Calculated properties

formula	case	method	remark	result
amorphous phase of GeS2	reaction Ge-S + H2S → Ge-SH + H-S of one molecule with one Ge-S bond, in the transition-state structure for one 2.15 Å bond of the attacked GeS3 unit, selected for a low-energy TS, the leaving S bridging 2 Ge at an angle of 105°	r2SCAN+rVV10	a learned potential made the glass; the attacked bond doesn't fully break	Bader charge of the attacked Ge 1.36 e; Bader charge of the leaving S -0.59 e; Bader charge of the molecule's S -0.23 e; Bader charge of the transferred H 0.26 e
amorphous phase of GeSe2	reaction Ge-Se + HCl → Ge-Cl + H-Se of one molecule with one Ge-Se bond, at a single typical bond 2.36 Å long, where the attacked germanium has 4 Ge–Se bonds and the leaving selenium has 2 Se–Ge bonds 102° apart, ahead of the molecule's arrival	r2SCAN+rVV10	a learned potential made the glass	Bader charge of the attacked Ge 0.96 e; Bader charge of the leaving Se -0.49 e
amorphous phase of GeO2	reaction Ge-O + CH3OH → Ge-OCH3 + H-O of one molecule with one Ge-O bond, unreacted network without the molecule, at one low-product-energy Ge–O bond of 1.77 Å, attacked Ge with 4 O neighbours, leaving O with 2 Ge neighbours, bond angle 111° to it at the leaving O	r2SCAN+rVV10	a learned potential made the glass	Bader charge of the attacked Ge 2.52 e; Bader charge of the leaving O -1.20 e